DFT results

Q: What does r2SCAN meta-GGA give for Ti substituted at the Zr position in non-crystalline Ru50Zr50 (mean value over the sites sampled) (remark: a learned potential made the glass)?
A: The Bader charge of Ti is 1.29 e, the Ti Bader volume is 11.2 Å^3, the μ(Ti) is 0 Bohr magnetons and the distance between Ti and the closest atom is 2.37 Å.

Task: estimate the r2SCAN meta-GGA result for a Ti atom (bonded to 4 N at 2.08 to 2.12 Å and 2 O at 2.17 to 2.41 Å; bonded to the added N; in the electrode's outer plane that the polarization points away from) at N on O's site (1.3 Å outside the electrode's outer plane that the polarization points away from) in a stack of orthorhombic Hf0.5Zr0.5O2 sandwiched between two TiN(111) electrodes with 5.6 extra O/nm² (remark: one small model of the interface; the oxide has a head-to-head domain wall).
Answer: Bader charge on Ti in the ground state 1.79 e

Q: What does r2SCAN on r2SCAN+rVV10 geometries give for a Ti atom (in Br2Ti; bonded to 2 Br, and to 4 W of the surface) of reacted TiBr4 (split into Br2Ti (on W) and 2 × Br (on W)) on bare (110)-oriented tungsten surface (surface coverage 0.88 nm⁻²) (remark: other products may be lower)?
A: The Bader charge on Ti in the ground state is 1.28 e, the Bader charge on Ti in the core-hole state, including the charge of the hole is 0.90 e and the change in adsorbate Bader electron population from the ground state to the core-hole state (overestimates electron transfer) is 1.29.

Q: What does r2SCAN on r2SCAN+rVV10 geometries give for a surface Ti atom (bonded to 5 O, and to O of the adsorbate; 2.7 Å below the adsorbate-free surface's top heavy atom; one of 2 alike) beside intact adsorbed RuO4 on chlorinated rutile TiO2(110), with 2.6 terminal Cl and 2.6 bridging Cl per nm² (surface coverage 0.87 nm⁻²)?
A: The Bader charge on Ti in the ground state is 2.30 e and the CLS_max − CLS_min for Ti 2p3/2 over like atoms (initial state) is 0.14 eV.

Task: estimate the r2SCAN meta-GGA result for Ti migration by the interstitial mechanism in HfB2 (space group P6/mmm).
Answer: Bader atomic charge of titanium in the transition-state configuration 0.72 e, m_Ti at the TS 0 Bohr magnetons, transition-state relaxation volume 24.4 Å^3, nearest titanium-boron distance at the transition state 1.92 Å and nearest titanium-hafnium distance at the transition state 1.94 Å

Task: estimate the r2SCAN on r2SCAN+rVV10 geometries result for a Ti atom (bonded to 4 Cl, and to N and 2 Ta of the surface) of intact adsorbed TiCl4 on structurally distorted (100)-oriented cubic TaN with a bare surface (surface coverage 0.65 nm⁻²) (remark: the thin slab distorts; the surface is metastable, as it has a lower form).
Answer: Bader charge on Ti in the ground state 1.57 e, Bader charge on Ti in the core-hole state, including the charge of the hole 1.22 e and change in adsorbate Bader electron population from the ground state to the core-hole state (overestimates electron transfer) 1.28

Task: estimate the r2SCAN on r2SCAN+rVV10 geometries result for a Ti atom (bonded to 4 N, and to As of the surface) of intact adsorbed Ti(NMe2)4 on bare, unpassivated (110) GaAs (surface coverage 0.74 nm⁻²).
Answer: Bader charge on Ti in the ground state 1.99 e

Task: estimate the r2SCAN on r2SCAN+rVV10 geometries result for a Ti atom (in C6H18N3Ti; bonded to 3 N, and to P of the surface) of the adsorbed product of the step Ti(NMe2)4 → Ti(NMe2)3* + NMe2* on bare, unpassivated (110) InP (surface coverage 0.68 nm⁻²) (remark: the product may have lower forms).
Answer: Bader charge on Ti in the ground state 1.91 e

Q: What does r2SCAN meta-GGA give for Ti on Zr's site at the coherent twin boundary through the cations on (111) in ZrN (space group Fm-3m)?
A: The Bader charge of Ti at the site nearest the fault plane is 1.50 e, the distance between titanium and its closest atom, for Ti on the site nearest the fault plane is 2.307 Å, the net atomic charge of Ti from Bader analysis, far from the fault is 1.73 e, the nearest-neighbor distance of Ti far from the fault is 2.232 Å and the ΔV_rel at a site remote from the fault plane is -4.5 Å^3.

Q: What does r2SCAN on r2SCAN+rVV10 geometries give for a surface Ti atom (bonded to 5 N, and to C of the adsorbate; 0.1 Å above the adsorbate-free surface's top heavy atom; one of 2 alike) beside intact adsorbed C2H2 on bare, unpassivated (100) TiN (surface coverage 0.86 nm⁻²)?
A: The Bader charge on Ti in the ground state is 1.91 e and the Bader charge on Ti in the core-hole state, including the charge of the hole is 1.53 e.

Q: What does r2SCAN on r2SCAN+rVV10 geometries give for a Ti atom (in a molecule with no bond to the surface; bonded to 4 Br) of intact adsorbed TiBr4 on am-SiO2 with a surface OH concentration of 4.1 per nm² (surface coverage 0.69 nm⁻²) (remark: one small patch, and a learned potential made the glass; the surface is metastable, as it has a lower form)?
A: The Bader charge on Ti in the ground state is 1.82 e, the Bader charge on Ti in the core-hole state, including the charge of the hole is 1.52 e and the change in adsorbate Bader electron population from the ground state to the core-hole state (overestimates electron transfer) is 0.12.

Q: What does r2SCAN meta-GGA give for a Ti atom (bonded to 1 O at 2.02 Å and 4 N at 2.04 to 2.17 Å; 2.2 Å from the defect's centre; in the electrode's outer plane against the amorphous HfO2) at an N vacancy (in the electrode's outer plane against the amorphous HfO2) in a stack of HfO2/SiO2 (both amorphous) between (001)-oriented TiN electrodes with O added at an areal density of 1.7 nm⁻² (remark: one small model of the interface; the stack has a lower, rebuilt form)?
A: The Bader charge on Ti in the ground state is 1.75 e.

Q: What does r2SCAN meta-GGA give for titanium interstitial in hydrogenated SiCN glass, 21 at.% hydrogen (charge state +3, averaged over the lowest-energy site in each cell) (remark: the glass is a bond-switching model; the guest binds to a flaw of the glass in some cells)?
A: The Bader charge of Ti is 1.74 e and the total magnetic moment is 1 Bohr magnetons.

Task: estimate the r2SCAN meta-GGA result for a Ti atom (bonded to 1 O at 2.04 Å, 1 C at 2.07 Å and 4 N at 2.08 to 2.26 Å; bonded to the added C; in the electrode's outer plane) at C on N's site (in the electrode's outer plane) in a stack of monoclinic HfO2(010) slab contacted on both sides by TiN(001) (remark: one small model of the interface; the stack has a lower, rebuilt form).
Answer: Bader charge on Ti in the ground state 1.94 e

Task: estimate the r2SCAN on r2SCAN+rVV10 geometries result for a Ti atom (in C9H21O3Ti; bonded to 3 O, and to Si of the surface) of the adsorbed product of the step Si-H* + Ti(OiPr)4 → Si-Ti(OiPr)3* + iPrOH on H:Si0.5Ge0.5(100)-(2×1) with both atoms of every dimer singly H-terminated (surface coverage 0.82 nm⁻²) (remark: one random arrangement of the alloy; the product may have lower forms).
Answer: Bader charge on Ti in the ground state 2.02 e